Simulation summary

MgAuAgIn intermetallic (space group F4̄3m, #216) (using the MgIrAgIn cell parameters) was studied in DFT-LDA, where its DOS within ~0.2 eV of E_F equals 0.214 states/eV per atom and its mean carrier speed at the Fermi energy equals 13.57 10⁵ m/s.

Within GGA-PBEsol, MgZn5 (space group P-62m) (remark: doubtful) is found to have a DOS within ~0.2 eV of E_F of 0.284 states/eV per atom.

Within r²SCAN, In₂NAs (space group P4̄m2, #115) (under biaxial strain of -2.4% in the (001) plane, other dimensions fixed) is found to have a DOS within ~0.2 eV of E_F of 0.171 states/eV per atom, a mean carrier speed at the Fermi energy of 2.999 10⁵ m/s, an E_strain of 15.59 meV/atom and an average in-plane normal stress (+ tensile, − compressive) of -5.106 GPa.

Within PBEsol+SOC, MgAgAs-type PtErSb is found to have a DOS within ~0.2 eV of E_F of 2.425 states/eV per atom, a highest spin magnetic moment among all atomic sites of 2.495 μB and a magnitude of the largest atomic orbital magnetic moment of 3.296 μB.

Sc₃Ru₂Ni intermetallic (space group P4/mmm, #123) was studied in r²SCAN+rVV10, where its DOS within ~0.2 eV of E_F equals 0.372 states/eV per atom.

Within r²SCAN+rVV10, RhPt2Zn3 (space group P4/mmm) is found to have a DOS within ~0.2 eV of E_F of 0.207 states/eV per atom.

WAl intermetallic (space group P4/mmm, #123) (using the TiAl cell parameters) was studied in SCAN, where its DOS within ~0.2 eV of E_F equals 0.714 states/eV per atom and its mean carrier speed at the Fermi energy equals 6.183 10⁵ m/s.

Within LAK, the zirconium aluminum carbide Zr₃AlC (space group Pm3̄m, #221) is found to have a DOS within ~0.2 eV of E_F of 0.431 states/eV per atom.

Within r²SCAN, LaNiZnAl intermetallic (space group R3m, #160) is found to have a DOS within ~0.2 eV of E_F of 0.776 states/eV per atom, a mean carrier speed at the Fermi energy of 3.197 10⁵ m/s, a ħω_p (directional average) of 3.915 eV, an ω_p (basal plane) of 4.300 eV, an intraband plasma frequency ω_p (E ∥ c) of 3.002 eV and a product of resistivity and electron mean free path, averaged over directions of 14.52 10⁻¹⁶ Ω m².

CaAu₂In intermetallic (space group Fm3̄m, #225) was studied in rSCAN, where its DOS within ~0.2 eV of E_F equals 0.364 states/eV per atom and its mean carrier speed at the Fermi energy equals 10.17 10⁵ m/s.

the iron cobalt germanide FeCo₄Ge₃ (space group P4/mmm, #123) was studied in PBEsol+SOC, where its DOS within ~0.2 eV of E_F equals 0.906 states/eV per atom, its highest spin magnetic moment among all atomic sites equals 2.776 μB and its magnitude of the largest atomic orbital magnetic moment equals 0.047 μB.

Within r²SCAN, Sc₄C₂SSe (space group P6̄m2, #187) is found to have a DOS within ~0.2 eV of E_F of 0.051 states/eV per atom.

LaNiGa (space group P-6m2) was studied in optB86b-vdW, where its DOS within ~0.2 eV of E_F equals 0.818 states/eV per atom and its mean carrier speed at the Fermi energy equals 4.046 10⁵ m/s.

PdPt₅Ag₂ intermetallic (space group Immm, #71) (uniaxial strain ε = -0.8% along [001]) was studied in r²SCAN, where its DOS within ~0.2 eV of E_F equals 0.866 states/eV per atom, its E_strain equals 0.402 meV/atom and its uniaxial stress (tension positive) equals -1.112 GPa.

Within GGA-PBEsol, the copper zirconium nitride CuZr₃N (space group Pmmm, #47) is found to have a DOS within ~0.2 eV of E_F of 0.671 states/eV per atom, a ħω_p (directional average) of 3.983 eV and a product of resistivity and electron mean free path, averaged over directions of 12.68 10⁻¹⁶ Ω m².

Within HSE03, the vanadium nickel silicide VNiSi (space group C2/m, #12) (using the TaNiSi cell parameters) is found to have a DOS within ~0.2 eV of E_F of 0.566 states/eV per atom.

AgLa₂ intermetallic (space group P4/mmm, #123) was studied in HSE, where its DOS within ~0.2 eV of E_F equals 0.959 states/eV per atom, its VRH shear modulus G equals 18.38 GPa, its aggregate Young's modulus Y (VRH) equals 46.87 GPa, its elastic stiffness c11 equals 56.94 GPa, its elastic stiffness c12 equals 25.49 GPa and its elastic stiffness c13 equals 25.78 GPa.

β-Sn (space group I4₁/amd, #141) ([110] axis strained by +3%, remaining dimensions unchanged) was studied in TPSS, where its DOS within ~0.2 eV of E_F equals 0.505 states/eV per atom and its mean carrier speed at the Fermi energy equals 12.49 10⁵ m/s.

the barium iridium tin oxide BaIrSnO₆ (space group P312, #149) was studied in PBEsol+SOC (remark: not the ground state), where its DOS within ~0.2 eV of E_F equals 0.417 states/eV per atom, its highest spin magnetic moment among all atomic sites equals 0.924 μB and its magnitude of the largest atomic orbital magnetic moment equals 0.172 μB.

CaPt6B2 (space group P6/mmm) was studied in DFT-LDA, where its DOS within ~0.2 eV of E_F equals 0.290 states/eV per atom.

Within GGA-PBEsol, TiRuIrGa (space group F-43m) is found to have a DOS within ~0.2 eV of E_F of 0.119 states/eV per atom, a VRH shear modulus G of 127.0 GPa, an aggregate Young's modulus Y (VRH) of 326.0 GPa, an elastic stiffness c11 of 409.8 GPa, an elastic stiffness c12 of 172.2 GPa and an elastic stiffness c44 of 132.7 GPa.

Within optB88-vdW, HfTiAg intermetallic (space group P4/nmm, #129) is found to have a DOS within ~0.2 eV of E_F of 0.527 states/eV per atom.

SrPtAuZn intermetallic (space group R3m, #160) was studied in HSE, where its DOS within ~0.2 eV of E_F equals 0.281 states/eV per atom and its mean carrier speed at the Fermi energy equals 8.098 10⁵ m/s.

TiMoN (space group P4/nmm) (on the lattice of HfMoN) was studied in GGA-PBEsol, where its DOS within ~0.2 eV of E_F equals 0.628 states/eV per atom.